| Formula | Space group | Functional | (ρλ)_max (worst transport axis) [×10⁻¹⁶ Ω m²] | Spin polarization of the current [%] |
|---|---|---|---|---|
| orthorhombic PtPdNi2 | Cmmm, no. 65 | DFT (r2SCAN) | 8.65 | 23 |